Computed values

DFT-r2SCAN run on MgSi7P2 (I-4m2) finished: volume = 20.5 Å³ per atom
r²SCAN+rVV10 run on CdBe3S4 (P21) finished: volume = 16.5 Å³ per atom
DFT-HSE06 run on scheelite WSrO4 finished: computed least direct gap = 6.06 eV
the study of a defect (r²SCAN+rVV10, against HSE06's band edges) run on GeS2 (Ibam), substitutional P on the S site finished: defect's formation energy in mid-gap, under the growth that favours it = 1.39 eV
DFT-r2SCAN run on PtPdCsGe2 (F222) finished: density = 7.38 g/cm³, energy above competing phases = 18 meV/atom, cohesive energy = 4.10 eV/atom, states at Fermi level = 0.31 per eV per atom
r²SCANh run on Lu3AuTa12O36 (Pm) finished: energy of formation = -3.07 eV per atom
DFT-r2SCAN run on Pb26RbSe26F (R3m), (11-26) surface plane (remark: perhaps lowered by a distortion) finished: surface energy = 0.30 J/m²
DFT-r2SCAN run on Sn6IrRu (C2221) finished: density = 9.52 g/cm³, cohesive energy = 4.24 eV/atom, states at Fermi level = 0.427 per eV per atom
DFT-r2SCAN run on IrNiP6 (Pn-3) finished: largest atomic moment = 0.41 μB, magnetisation = 0.07 T, size of the spin polarisation at Fermi level = 9 %, lead of parallel spins over the best other order = 14 meV per magnetic atom
DFT-r2SCAN run on Sr7Mn6O20 (Amm2) finished: energy of formation = -2.54 eV per atom
DFT-r2SCAN run on ZrThSb (P4/nmm) finished: bulk modulus = 100 GPa
DFT-r2SCAN run on AgInTe2 (I-42d) finished: computed band gap = 0.55 eV [measured: band gap = 1.0 eV (approximate)]
r²SCAN+rVV10 run on CsBa16O16 (Cmmm) finished: volume = 26.2 Å³ per atom
r²SCAN+rVV10 run on Zn3SrO4 (Cmc21) finished: bulk modulus = 123 GPa
r²SCAN+rVV10 run on Sn2K2O3 (C2/m) finished: energy of formation = -1.63 eV per atom
DFT-r2SCAN run on LuHfTaNbC4 (P2/m) finished: computed band gap = 0.00 eV
DFT-r2SCAN run on TaAgRb2O4 (P4/mmm), (110) surface plane finished: surface energy = 0.60 J/m²
r²SCAN+rVV10 run on Bi2K6O (C2/m) finished: net moment = 0.00 μB per atom
DFT-r2SCAN run on TiGe3Si8N16 (Pm), (10-1) surface (remark: may be polar) finished: surface energy = 2.70 J/m²
an optimally tuned hybrid (PBE-based, with a spin-orbit correction) run on ScH2I (Pcca) finished: computed excess of the least direct gap over the band gap, by the optimally tuned hybrid = 0.04 eV
r²SCAN+rVV10 run on rutile SnO2 (P42/mnm) finished: energy of formation = -1.95 eV per atom [measured: formation enthalpy = -581 kJ/mol (tetragonal, 293 K)]
DFT-r2SCAN run on Mg3Cd5O8 (R-3m) finished: density = 6.76 g/cm³, energy above competing phases = 70 meV/atom, cohesive energy = 3.91 eV/atom
DFT-r2SCAN run on Co7Ti4Si4 (P-43m), (211) surface plane finished: surface energy = 2.67 J/m²
r²SCAN, for its lowest face run on Mo2WSc (P4/nmm) finished: surface energy = 0.82 J/m², work function = 2.88 eV
DFT-r2SCAN run on Ni2ScHo2 (R-3) finished: energy of formation = -0.37 eV per atom
DFT-r2SCAN run on Mn13Ge2 (P-1), (10-1) surface finished: surface energy = 1.39 J/m²
r²SCAN+U+rVV10 run on Co2CaTe3O8Cl2 (P21/c) finished: energy of formation = -1.54 eV per atom
DFT-r2SCAN run on AlNi2Mg2 (I4/mmm) finished: density = 4.40 g/cm³, energy above competing phases = 31 meV/atom, cohesive energy = 3.60 eV/atom, states at Fermi level = 0.48 per eV per atom
DFT-r2SCAN run on K2LiV5O14·5H2O (P-1) finished: bulk modulus = 23 GPa
DD-r²SCANH with spin-orbit coupling run on wulfenite (MoPbO4) (I41/a) finished: excess of the least direct gap over the band gap by DD-r2SCANH = 0.14 eV
r²SCAN+rVV10 run on Ir2TeS3 (Pnma), (101) surface plane finished: surface energy = 0.92 J/m²
DFT-HSE06 run on CoNi2Bi2S2 (I212121) finished: computed band gap = 0.00 eV